Q: What does DFT-r2SCAN give for orthorhombic Tl2PdF3Br (space group Amm2) (+2.25% shear strain between [001] and [100])?
A: The E(ε) − E(0) is 0.270 meV per atom and the τ_shear is 0.167 GPa.

Task: estimate the EAM (force field) result for ZrPt6Ag (space group P4/mmm).
Answer: GH 29.75 GPa, isotropic Young's modulus in the Voigt–Reuss–Hill (VRH) scheme 84.77 GPa, C11 206.7 GPa, C12 172.2 GPa, C13 178.6 GPa and C33 228.8 GPa

Task: estimate the DFT-PBEsol result for tetragonal La4Al2O (space group I4/mmm) (+2.4% shear strain between [110] and [001]).
Answer: N(E) within ~0.2 eV of EF 0.963 states/eV per atom, E(ε) − E(0) 0.175 meV per atom and τ_shear 0.072 GPa

Task: estimate the WC result for Co3Ga2Al (space group I4/mmm) (I4/mmm order with 67% unlike pairs).
Answer: N(E) within ~0.4 eV of EF 0.586 states/eV per atom

Task: estimate the r2SCAN+D3(BJ) result for monoclinic C4S6 (space group P21/c) (at 1.5 GPa).
Answer: maximum distance from C to its first-shell neighbors 1.757 Å and ΔV/V -8.408 %

Q: What does PET-OMat-S (machine-learned potential) give for hexagonal Nb3Co2Al3 (space group P-62m)?
A: The C44 is 38.02 GPa, the VRH Poisson's ratio is 0.376, the polycrystalline longitudinal elastic wave velocity vl is 5.749 km/s, the polycrystalline transverse sound velocity is 2.562 km/s and the Debye temperature from elastic wave velocities is 344.8 K.

Q: What does DFT-r2SCAN give for Mg2GeTe4 (space group I-42m)?
A: The hole eff. mass (directional harmonic avg.) is 0.548 m_0, the GH is 10.14 GPa, the isotropic Young's modulus in the Voigt–Reuss–Hill (VRH) scheme is 26.70 GPa, the C11 is 36.68 GPa and the C12 is 13.89 GPa.

Q: What does rSCAN give for BaAuAgGe2 (space group I-4m2)?
A: The N(E) within ~0.2 eV of EF is 0.345 states/eV per atom.

Task: estimate the vdW-DF2 result for hexagonal WMo3Se8 (space group P-6m2).
Answer: formation enthalpy -0.5 eV per atom

Q: What does DFT-PBEsol give for orthorhombic Ca2V2S3O3 (space group Fmm2) (remark: not the ground state)?
A: The calculated density is 3.662 g/cc, the mean nearest-neighbour distance is 2.092 Å, the unit-cell parameter a is 8.018 Å, the cell length b is 9.744 Å, the c-axis length is 7.573 Å and the mean distance d_avg of the 2 nearest atoms from the V site is 1.809 Å.

Q: What does DFT-r2SCAN give for tetragonal AgMnZnAsTe4 (space group I-4) (on the lattice of AgLiMnAsTe4)?
A: The mean nearest-neighbour distance is 2.690 Å and the mean distance d_avg of the 4 nearest atoms from the Zn site is 2.647 Å.

Q: What does PET-OMat-S (machine-learned potential) give for UNiBi2 (space group P4/nmm) (remark: not the ground state)?
A: The volume per atom is 24 Å³/atom.

Task: estimate the TPSS result for L10 AuCu (-0.8% uniaxial strain along [110]) (remark: doubtful).
Answer: average Fermi velocity 9.403 10⁵ m/s

Q: What does LC-ωPBE give for monoclinic Zn2Ti2SnO8 (space group C2/m) (remark: without LO-TO splitting)?
A: The highest optical phonon frequency at Γ is 735 cm^-1.

Q: What does DFT-PBEsol give for tetragonal Cd4S2SeTe (space group P-4m2)?
A: The C13 is 47.39 GPa, the C33 is 64.34 GPa, the C44 is 21.60 GPa, the VRH Poisson's ratio is 0.366, the polycrystalline longitudinal elastic wave velocity vl is 3.721 km/s and the polycrystalline transverse sound velocity is 1.710 km/s.

Q: What does HSE06+D3 give for monoclinic AlPSe (space group P21/m)?
A: The volume per atom is 25 Å³/atom.